First-principles data

Q: What does r2SCAN+rVV10 give for Cs3NaPb7O16 (Cmcm)?
A: The net spin moment is 0.00 μB/atom.

Task: estimate the r2SCAN+U+rVV10 result for monoclinic WOF3 (C2).
Answer: max. atomic moment 0.39 μ_B, net magnetization 0.18 T and energy of the lowest non-ferromagnetic order relative to the ferromagnetic state 3 meV per magnetic atom

Task: estimate the r²SCAN result for VPt6Be (Fm-3m).
Answer: density ρ 17.88 g/cc, energy relative to the most stable decomposition products 86 meV atom⁻¹, cohesive energy per atom 5.73 eV atom⁻¹ and electronic density of states at the Fermi level N(E_F) 0.80 per eV per atom

Q: What does r2SCANh give for rhombohedral CsK2Na2Lu5O10 (R-3m)?
A: The formation energy per atom is -3.00 eV atom⁻¹.

Q: What does r2SCAN+U give for triclinic Gd2YAl3WO12 (P1) (remark: the magnetic order is undecided)?
A: The net magnetization is 0.78 T and the energy of the lowest non-ferromagnetic order relative to the ferromagnetic state is 0.0 meV per magnetic atom.

Q: What does a test of r2SCAN+U+rVV10's magnetic order (no splitting calculated) give for monoclinic Rb2FeCrBr6 (Cc)?
A: The average altermagnetic splitting ⟨ΔE⟩ from HSE06 is 0.000 eV.

Q: What does r²SCAN give for rhombohedral Be3Ti7N9 (R3m)?
A: The computed VBM–CBM gap is 0.00 eV.

Task: estimate the r2SCAN+D3 result for BaZn2BiSb (Pnma).
Answer: net spin moment 0.00 μB/atom

Task: estimate the r2SCANh result for K2NaGaH6 (Fm-3m).
Answer: formation energy per atom -0.22 eV atom⁻¹

Q: What does r2SCAN+rVV10 give for Na2CeI6 (R-3)?
A: The net spin moment is 0.00 μB/atom.

Task: estimate the r²SCAN result for LiClO4 (I-4).
Answer: shear modulus μ 4 GPa and Young's modulus (Y) 10 GPa

Q: What does r2SCAN+rVV10 give for LaFeSi (P4/nmm) (no spin)?
A: The atomic volume is 19.7 Å³/atom.